First-principles data

We ran HSE on the (11-20) surface of VPdS2 (P-6m2) (6.1 Å film) and found that its vacuum work function is 4.90 eV.

We ran HSE on tetragonal TiCoNiAl₅ (I4mm) and found that its average volume per atom is 13.5 Å3/atom.

We ran GGA-PBEsol on an Al-on-As substitution (Al_As) in cubic Fe₃As (Pm3̄n) (1 out of 8) (remark: doubtful) and found that its total spin moment per cell is 54.08 μ_B.

We ran DFT-LDA on a neutral Ir interstitial (Irᵢ) in trigonal Mg₃Y₃IrPt₂ (P31m) (27-atom supercell) and found that its density of states within about 0.4 eV of the Fermi energy is 0.595 states/eV per atom.

When the (101) surface of HfTi2Al4 (I4/mmm) (8.3 Å film) is calculated with HSE (remark: doubtful: it includes the strain energy of another functional's geometry), the surface energy per unit area is 1.86 J m-2.

When an orthorhombic GeSiCSn(010) slab (Pmm2) (9.4 Å thick) is calculated with r²SCAN, the surface energy per unit area is 1.23 J m-2.

We ran GGA-PBEsol on a hexagonal ZrMn₆Ge₆(101̄1) slab (P6/mmm) (11.5 Å thick) and found that its surface energy per unit area is 1.86 J m-2.

When a monoclinic Ta₆Nb₅(100) slab (C2/m) (11.7 Å thick) is calculated with HISS (remark: doubtful: it includes the strain energy of another functional's geometry), the surface energy per unit area is 2.80 J m-2.

When hexagonal Zr₆GaBi₂ (P6̄2m) is calculated with r²SCAN, the unit-cell parameter a is 7.711 Å, the c-axis length is 3.993 Å, the crystal density is 8.360 g/cm^3, the nearest-neighbor distance averaged over all atoms is 2.887 Å and the minimum distance between any two atoms is 2.716 Å.

We ran r²SCAN on a neutral H interstitial (Hᵢ) in orthorhombic Cu₆InSi (Pmm2) (pure-element reservoirs, 32-atom supercell) and found that its E_form is 0.77 eV.

We ran r2SCAN+SOC on the (010) surface of Co3Si (Cmcm) (3.7 Å film) (remark: doubtful) and found that its net spin moment is 1.24 Bohr magnetons per atom.

When monoclinic Cd₂Zn₂S₃Se (Cm) is calculated with SOGGA11, the average volume per atom is 24.9 Å3/atom.

When the (010) surface of Ag2Nb3Se6Te (Amm2) (10.2 Å film) is calculated with GGA-PBEsol, the surface energy per unit area is 0.90 J m-2.

When a neutral vacant Pt site (Vac_Pt) in monoclinic Y₄PtSe₂S (P2/m) (32-atom supercell) is calculated with DFT-LDA, the density of states within about 0.4 eV of the Fermi energy is 0.567 states/eV per atom.

We ran HLE17 on the (100) surface of InAl2As3 (Pmn21) (12.3 Å film) and found that its ionization potential (IP) is 6.44 eV.

When La2PtAs (Cmcm) is calculated with WC, the density of states within about 0.2 eV of the Fermi energy is 0.720 states/eV per atom.

We ran r2SCAN+SOC on orthorhombic Pd₃Te₂ (Cmcm) (remark: doubtful: it includes the strain energy of another functional's geometry) and found that its formation enthalpy is -0.33 eV atom⁻¹.

When a Pb-on-Ta substitution (Pb_Ta) in monoclinic Ta₂WMo₂Si₃ (C2/c) (1 out of 8) is calculated with TM, the density of states within about 0.4 eV of the Fermi energy is 0.539 states/eV per atom.

We ran HSE on monoclinic Ba₂SrCaTe₄ (P2/m) (remark: doubtful) and found that its electron band mass is 0.36 mₑ.

When hexagonal Sc₂Fe₃Cu (P6₃/mmc) is calculated with HSE (remark: doubtful: it includes the strain energy of another functional's geometry), the formation enthalpy is -0.05 eV atom⁻¹.

When a Co-on-Ir substitution (Co_Ir) in rhombohedral Y₂IrNi₃ (R3̄m) (1 out of 4) is calculated with r²SCAN, the substitutional energy is 1.63 eV.

When TiAg2 (P4/nmm) is calculated with PET-OMat-S (machine-learned potential), the average volume per atom is 17.6 Å3/atom.

When a monoclinic Bi₂InO₄F(010) slab (C2/m) (5.1 Å thick) is calculated with GGA-PBEsol, the electron affinity is 4.24 eV.

We ran HISS on a neutral vacant Ti site (Vac_Ti) (next to 8 Rh and 4 Ti) in monoclinic Ti₅MnRh₆ (P2/m) (24-atom supercell) and found that its density of states within about 0.4 eV of the Fermi energy is 0.345 states/eV per atom, its spin polarization near the Fermi level is 16.64 %, its total spin moment per cell is 10.45 μ_B and its maximum local spin moment is 4.426 μ_B.